| Formula | Symmetry | Case | Theory | Remark | Defect formation energy [eV] |
|---|---|---|---|---|---|
| InGa5P3As3 | Pmm2 | neutral As-on-Ga antisite (next to 4 As), 24-atom cell, from the pure elements | DFT-PBEsol | - | 2.04 |
| ordered Ga$_{0.25}$Al$_{0.75}$P$_{0.25}$As$_{0.75}$ | P3m1, No. 156 | As$_\text{Ga}^{0}$, 32-atom cell, from the pure elements | DFT (LDA) | doubtful: it includes the strain energy of another functional's geometry | 1.86 |
| Zn$_{6}$Hf$_{2}$Y | P6/mmm, No. 191 | Zn$_\text{Hf}^{0}$, 27-atom cell, from the pure elements | mBEEF | doubtful: it includes the strain energy of another functional's geometry | 1.46 |
| AuIrV$_{6}$ | Pm$\bar{3}$, No. 200 | Ir$_\text{Au}^{0}$, 32-atom cell, from the pure elements | DFT-r2SCAN | - | -2.05 |